DFT results

Q: What does PBEsol ΔSCF on r2SCAN geometries give for Ga on Ge's site in diamond-cubic Ge in Fd-3m (at the measured lattice, charge -1, atom: Ge with 1 Ga at 2.42 Å and 3 Ge at 2.44 to 2.45 Å, 2.4 Å from the defect) (remark: such values missed their lab check; one k-point can split like atoms by about 0.3 eV)?
A: The Ge 2p core-level shift relative to the perfect crystal is -0.47 eV.